Computed values

WC predicts that SrNiPtZn2 [Cmcm, #63] (remark: doubtful) has a DOS within ~0.2 eV of EF of 0.357 states/eV per atom.

vdW-DF3-opt2 predicts that Ga2Se2Te [Immm, #71] (at the lattice parameters of Sc2Se2Te) has a DOS within ~0.2 eV of EF of 0.774 states/eV per atom.

optPBE-vdW predicts that RuIrGeSi [Cmmm] has a DOS within ~0.2 eV of EF of 0.530 states/eV per atom.

optB88-vdW gives ZnSc2In [Pmmm, #47] a DOS within ~0.2 eV of EF of 0.759 states/eV per atom, a Fermi velocity averaged over the Fermi surface of 2.753 10⁵ m/s, an unscreened plasma energy averaged over polarisation directions of 3.083 eV and a product of resistivity and electron mean free path, averaged over directions of 18.79 10⁻¹⁶ Ω m².

r2SCAN gives W7Cu [C2/m] (on the lattice of W7Ag) a DOS within ~0.2 eV of EF of 0.442 states/eV per atom.

PBEsol gives InAlO3 [Pm-3m, #221] (at the lattice parameters of LaAlO3) a DOS within ~0.2 eV of EF of 0.336 states/eV per atom.

HISS+SOC gives TaPd2Al [P4/mmm, #123] (biaxially strained by -1% in the (001) plane) a DOS within ~0.2 eV of EF of 0.448 states/eV per atom, a Fermi velocity averaged over the Fermi surface of 6.594 10⁵ m/s, a strain energy of 2.068 meV/atom and a mean in-plane stress (negative in compression) of -2.216 GPa.

HSE12+SOC gives CuGeAsTe [R3m, #160] a DOS within ~0.2 eV of EF of 0.129 states/eV per atom.

LDA gives HfTi3P4 [Pm-3m] (on the lattice of HfZr3P4) a DOS within ~0.2 eV of EF of 0.712 states/eV per atom.

SCAN predicts that L12 Pt3Sn has a DOS within ~0.2 eV of EF of 0.293 states/eV per atom and a Fermi velocity averaged over the Fermi surface of 3.455 10⁵ m/s.

optB88-vdW gives AgPt5 [P4/mmm] a DOS within ~0.2 eV of EF of 1.503 states/eV per atom.

r2SCAN gives La2Fe2Al2C [C2/m, #12] (biaxially strained by +0.8% in the (001) plane) a DOS within ~0.2 eV of EF of 0.622 states/eV per atom, a strain energy of 1.168 meV/atom and a mean in-plane stress (negative in compression) of 1.160 GPa.